Calculated properties

TaRu (Cmcm) (on the lattice of TaCu) was studied in DFT-LDA, where its D(E) averaged from about 0.2 eV below to about 0.2 eV above EF equals 1.037 states/eV per atom.

Within r²SCAN, NbSiC2 (P3m1) is found to have an enthalpy of formation of -0.07 eV/atom.

MgSc2HfO (P4/mmm) was studied in HSE, where its calculated VBM–CBM gap equals 0.00 eV.

Ca2Ir2In (Immm) was studied in GGA-PBEsol, where its enthalpy of formation equals -0.43 eV/atom.